Q: What does HSE06 on r²SCAN+rVV10 geometries give for a free-standing (100) film of 2 cation layers cut from body-centred tetragonal (P42/mnm) AlN (indices based on a 5.3 × 5.3 × 3.1 Å unit cell, bare surfaces) (remark: not checked against measurements; the film left that phase as it relaxed, and what it became depends on the search; the k-mesh can miss a band edge)?
A: The mean ionization potential (IP) of the top and bottom surfaces is 6.44 eV, the electron affinity averaged over both surfaces is 1.34 eV and the computed bandgap energy (counting any surface states) is 5.1 eV.

Task: estimate the transition-state theory on r²SCAN+rVV10 result for MoCl5 adsorbed on a full inhibitor layer of methanesulfonic acid (bound by MeSO3H + NH2* → CH3SO3* + NH3; 3.4 per nm²), less one molecule per cell, on a-Si<sub>3</sub>N<sub>4</sub> with 4.3 NH<sub>2</sub>/nm² and 4.3 NH/nm² (1.16 nm² periodic slab model) (remark: not checked against measurements; one patch of a glass that a learned potential made; the slab has a lower form; with estimated vibrations).
Answer: Arrhenius activation energy of molecular desorption at 400 °C 1.11 eV, log10 of the pre-exponential factor for molecular desorption in s⁻¹ at 400 °C 19.1, lg(k<sub>des</sub>/s⁻¹), molecular desorption, T = 250 °C 8.3, lg(k<sub>des</sub>/s⁻¹), molecular desorption, T = 400 °C 10.7 and lg(k<sub>des</sub>/s⁻¹), molecular desorption, T = 550 °C 12.2